With PBEsol, we obtain for a 2D sheet of ordered VS₁.₅Se₀.₅ (in-plane εxx = εyy = +4%) a net moment of 0.28 μB per atom. Calculations on Sr4Mn2Fe7O17 (space group P1) with r²SCAN yield a net moment of 0.53 μB per atom. With PBEsol, we obtain for HgBa₂CoO₄ (space group P4/mmm) (+1.5% axial strain in the [100] direction) a net moment of 0.23 μB per atom. Calculations on MoVP₂I₂ (space group P6̄m2) with LDA (remark: doubtful) yield a net moment of 0.30 μB per atom.